{"compound": "monoclinic LaMg₃Zn₂ intermetallic", "space_group": "C2/m", "system": "(0 1 0) surface plane, outermost layer LaMg₃Zn₂, subsurface LaMg₃Zn₂", "method": "DFT (r2SCAN)", "γ_surf [J/m^2]": 0.98}
{"compound": "rhombohedral Rb₂Nb₆VCl₁₈ (rubidium niobium vanadium chloride)", "space_group": "R-3", "system": "(01-12) surface plane, outermost layer Rb, subsurface Cl", "method": "r2SCAN+U", "γ_surf [J/m^2]": 0.25}
{"compound": "monoclinic SrC₂(1 1 -1) surface", "system": "outermost layer Sr, subsurface C", "method": "DFT (r2SCAN)", "γ_surf [J/m^2]": 0.99}
{"compound": "orthorhombic Y₃Pd₅ intermetallic", "space_group": "Cmcm", "system": "(1 1 1) surface plane, outermost layer Pd, subsurface YPd", "method": "DFT (r2SCAN)", "γ_surf [J/m^2]": 1.26}
{"compound": "trigonal V₂TbK₂RbO₈(01-12) surface", "space_group": "P-3m1", "system": "outermost layer O, subsurface KO", "method": "DFT (r2SCAN)", "γ_surf [J/m^2]": 0.53}
{"compound": "tetragonal BaPtZnSn₂ intermetallic", "space_group": "P4/nmm", "system": "(1 0 0) surface plane, outermost layer BaPtZnSn₂, subsurface BaPtZnSn₂", "method": "DFT (r2SCAN)", "γ_surf [J/m^2]": 0.78}
{"compound": "tetragonal ordered Cd₀.₅Zn₀.₅Se(0 0 1) surface", "space_group": "P-4m2", "system": "outermost layer a half-occupied layer of Cd, subsurface Se", "method": "r2SCAN+rVV10", "γ_surf [J/m^2]": 0.68}
{"compound": "monoclinic Li₃Ba₂TaN₄ (lithium barium tantalum nitride)", "space_group": "C2/c", "system": "(0 0 1) surface plane, outermost layer Li, subsurface BaN", "method": "DFT (r2SCAN)", "γ_surf [J/m^2]": 0.92}
{"compound": "orthorhombic BaAg intermetallic", "space_group": "Pnma", "system": "(0 0 1) surface plane, outermost layer Ag, subsurface Ba", "method": "DFT (r2SCAN)", "γ_surf [J/m^2]": 0.45}
{"compound": "monoclinic Cd₂Mn₃O₈ (cadmium manganese oxide)", "space_group": "C2/m", "system": "(1 1 0) surface plane, outermost layer O, subsurface O and Cd", "method": "r2SCAN+U", "γ_surf [J/m^2]": 1.25}
{"compound": "rhombohedral ordered Mg₀.₅Hg₀.₅Se(11-20) surface", "space_group": "R3m", "system": "outermost layer MgHgSe₂, subsurface MgHgSe₂", "method": "r2SCAN+rVV10", "γ_surf [J/m^2]": 0.46}
{"compound": "monoclinic Mg₅NiO₆ (magnesium nickel oxide)", "space_group": "C2/m", "system": "(1 0 -1) surface plane, outermost layer Mg₅NiO₆, subsurface Mg₅NiO₆", "method": "r2SCAN+U", "γ_surf [J/m^2]": 1.10}
{"compound": "La2Al2I", "space_group": "P63/mmc", "system": "(0001) surface, ending in half a plane of I over La", "method": "r2SCAN+rVV10", "γ_surf [J/m^2]": 0.60}
{"compound": "monoclinic Cu₂PO₄F(0 0 1) surface", "space_group": "C2/c", "system": "outermost layer a half-occupied layer of Cu, subsurface OF, 2 O, Cu, O, P, P, O, Cu, 2 O, OF, 2 Cu and OF", "method": "DFT (r2SCAN)", "γ_surf [J/m^2]": 0.63}
{"compound": "orthorhombic Y₆Co₂Ga intermetallic", "space_group": "Immm", "system": "(0 1 1) surface plane, outermost layer a half-occupied layer of Ga, subsurface Y", "method": "DFT (r2SCAN)", "γ_surf [J/m^2]": 1.16}
{"compound": "rhombohedral CaNi₃ intermetallic", "space_group": "R-3m", "system": "(10-11) surface plane, outermost layer a half-occupied layer of Ca, subsurface Ni", "method": "DFT (r2SCAN)", "γ_surf [J/m^2]": 1.44}
{"compound": "monoclinic SnSiS₃(1 1 0) surface", "space_group": "P2₁/c", "system": "outermost layer Sn, subsurface 3 S", "method": "r2SCAN+rVV10", "γ_surf [J/m^2]": 0.26}
{"compound": "AlVO4", "space_group": "C2/m", "system": "(100) surface, ending in O over V", "method": "DFT (r2SCAN)", "γ_surf [J/m^2]": 0.87}
{"compound": "wurtz-stannite HgCu₂SiSe₄(2 3 0) surface", "system": "outermost layer a half-occupied layer of Cu₄Hg₂Si₂Se₆, subsurface Se", "method": "DFT (r2SCAN)", "γ_surf [J/m^2]": 0.27}
{"compound": "Sr5InGe2", "space_group": "I4/mcm", "system": "(101) surface, ending in half a plane of Sr over half a plane of In, half a plane of Sr and Ge", "method": "DFT (r2SCAN)", "γ_surf [J/m^2]": 0.71}
{"compound": "spinel CdDy₂S₄(1 1 1) surface", "system": "outermost layer a half-occupied layer of Dy, subsurface Cd", "method": "r2SCAN+rVV10", "γ_surf [J/m^2]": 0.91}
{"compound": "orthorhombic ScSn₃ intermetallic", "space_group": "Cmcm", "system": "(1 1 0) surface plane, outermost layer Sc, subsurface Sn", "method": "DFT (r2SCAN)", "γ_surf [J/m^2]": 0.85}
{"compound": "tetragonal ScRh₂Ge (scandium rhodium germanide)", "space_group": "I4/mmm", "system": "(1 0 1) surface plane, outermost layer a half-occupied layer of Ge, subsurface Rh", "method": "DFT (r2SCAN)", "γ_surf [J/m^2]": 1.93}
{"compound": "trigonal CaAl₂Ge₂ (calcium aluminum germanide)", "space_group": "P-3m1", "system": "(0001) surface plane, outermost layer Al, subsurface Ge", "method": "DFT (r2SCAN)", "γ_surf [J/m^2]": 0.85}